Calculated properties

According to r2SCAN+rVV10, K3 S6 U1 Y2 (space group C2/m) has a mean Bader effective charge Q<sub>B</sub> of K of 0.80 e, a mean Bader effective charge Q<sub>B</sub> of Y of 2.02 e, a mean Bader effective charge Q<sub>B</sub> of U of 1.94 e and a mean Bader effective charge Q<sub>B</sub> of S of -1.40 e.
At the r2SCAN level, Mg3 Pd2 Rh1 (space group P4/mmm) shows a mean Bader effective charge Q<sub>B</sub> of Mg of 1.58 e, a mean Bader effective charge Q<sub>B</sub> of Rh of -1.76 e and a mean Bader effective charge Q<sub>B</sub> of Pd of -1.49 e.